Calculated properties

According to LAK on r2SCAN geometries, an In atom (bonded to 4 O; 3.29 Å from the defect) at interstitial H (charge -1; as H on metal; nearest metals Zn at 1.6 Å, Zn at 2.6 Å, Ga at 2.7 Å, Zn at 3.1 Å and In at 3.1 Å) in amorphous InGaZnO4 of low density (5.24 g/cm³) (remark: such values missed their lab check, which had only other elements; a learned potential made the glass; usually not the lowest form at this charge) has a ¹¹⁵In quadrupolar coupling constant C_Q of 335 MHz.